DFT results

- hexagonal ScAg3Al2 [P63/mmc, hexagonal], point defect Ta_{Sc}, 1/6 substitution: r2SCAN meta-GGA a 4.495 Å, lattice constant c 11.93 Å, average bond length at the dopant site (14 nearest neighbors) 2.993 Å, relative change in mean atomic volume -0.901 %
- hexagonal Cd2HgS3 [P63mc, hexagonal]: r2SCAN meta-GGA a 4.175 Å, lattice constant c 20.36 Å
- trigonal In5GaTeSe5 [P3m1, trigonal]: r²SCAN+D3(BJ) a 4.028 Å, lattice constant c 25.31 Å
- trigonal SrNi2F6 [P-31m, trigonal], point defect Fe_{Ni}, 1/6 substitution: r2SCAN meta-GGA a 5.275 Å, lattice constant c 5.212 Å, average bond length at the dopant site (6 nearest neighbors) 2.063 Å, relative change in mean atomic volume 0.999 %